When the point defect Bi_Ta (next to 2 Mo, 2 Ta and 4 W) in orthorhombic Ta-W-Mo compound Ta3W3Mo2 in Amm2, no. 38 (1 in 12) is calculated with r²SCAN, the lattice constant a is 4.551 Å, the lattice constant b is 9.116 Å, the lattice constant c is 6.427 Å, the mean distance from the doped site to its 8 nearest neighbours is 2.848 Å and the change in volume per atom is 1.277 %.
When the point defect K_Ba (5-fold site) in monoclinic Ba2OFAt in C2/m, no. 12 (1 in 12) is calculated with r2SCAN0, the calculated widest gap near the Fermi level is 2.537 eV, the calculated gap between filled and empty levels is 1.969 eV, the net spin moment of the cell is 1 μB and the largest spin moment on one atom is 0.842 μB.
We ran r2SCAN+D3(BJ) on the point defect N_O (1-fold site) in tetragonal BaH5O3Br in P4/nmm, no. 129 (1 in 12) and found that its net spin moment of the cell is 1 μB.
When the neutral point defect Ca_Bi (site 2 of 2) in tetragonal Ca-Au-Bi compound Ca8AuBi5 in I-4, no. 82 (28-atom cell) is calculated with HSE12s (remark: doubtful), the calculated widest gap near the Fermi level is 0.302 eV.
When monoclinic RbGeF2Cl(010) in P21/m, no. 11 (12.0 Å film) is calculated with HISS, the ionization potential is 6.94 eV.
We ran optB86b-vdW on Pt5AgSi in P4/mmm and found that its density of states within about 0.4 eV of the Fermi level is 0.732 states/eV per atom.
We ran GGA-PBEsol on the neutral point defect V_P in orthorhombic Al4P2AsSb in Amm2, no. 38 (48-atom cell, from the pure elements) and found that its formation energy is 3.38 eV.
We ran r2SCAN+D3(BJ) on the neutral point defect V_Se (next to 2 Hf and 1 Ti) in monoclinic Hf3TiSe6Te2 in P2/m, no. 10 (24-atom cell, from the pure elements) and found that its formation energy is 3.77 eV.